Computed values

With r2SCAN+rVV10, we obtain for one H2 molecule on unsupported monolayer 1H-MoSe2 with a single top-side Se vacancy (physisorbed above the sheet, at its energy minimum) (remark: the molecule can also react with the sheet) a H–H separation within the guest molecule of 0.745 Å, a maximum displacement d_max of any atom in the sheet of 0.00 Å and a net spin magnetic moment μ_s of 0.00 μB.